Ir(C5H7O2)3 adsorbed on B-modified Ir(111) (23.0 B adatoms per nm²), 1.61 nm² cell, acac: acetylacetonate by rev-vdW-DF2 (remark: the layer has a lower arrangement that the search missed; the search may have missed a lower arrangement of the layer) → shortest adsorbate-to-substrate C–B bond distance 1.70 Å, d_max(C-C) within the adsorbate 1.50 Å, longest iridium-oxygen bond length in the adsorbate 2.03 Å, longest carbon-oxygen bond length in the adsorbate 1.29 Å